Formula & Theory & Remark & Rate per path of hopping in the second easiest direction (25 °C) [s⁻¹] & Rate per path of hopping in the second easiest direction (100 °C) [s⁻¹] & Rate per path of hopping in the second easiest direction (250 °C) [s⁻¹] & Rate per path of hopping in the second easiest direction (400 °C) [s⁻¹] \\
\hline
isolated Au adatom on Cu(110) & transition-state theory on PBEsol with r2SCAN+rVV10's prefactor & the same calculation in r2SCAN+rVV10 missed its lab check on barriers & 2.1e-08 & 0.00022 & 8.5 & 3000 \\